r2SCAN meta-GGA predicts that substitutional N at the O site in amorphous InGaZnO₄ (charge +1, as N bonded to an O, with O bonded to Ga at 1.89 Å, In at 2.23 Å, and N bonded to Ga at 2.00 Å, Zn at 2.09 Å, In at 2.15 Å) (remark: a learned potential made the glass) has an O–N distance of 1.614 Å, an ω_max of the defect (harmonic, host fixed) of 683 cm^-1, a q_Bader of that O of -0.92 e and a q_Bader of that N of -0.92 e.